Simulation summary

Compound & Space group & System & Theory & DOS within ~0.2 eV of E$_F$ [states/eV per atom] \\
\hline
GaBGeO & P3m1, #156 & at 10 GPa & DFT (PBE) & 0.172 \\